Computed values

At the r²SCAN, with faces that PET-OMat relaxed and DFT didn't level, RuCsO3 (P-6m2) shows a formation energy of a 5 nm particle, from slabs that a learned potential alone relaxed of -1.376 eV per atom.
According to r²SCAN+rVV10, with faces that PET-OMat relaxed and DFT didn't, kieserite-type MgSeO4·H2O (C2/c) has a formation energy of a 5 nm particle, from slabs that a learned potential alone relaxed of -1.426 eV per atom.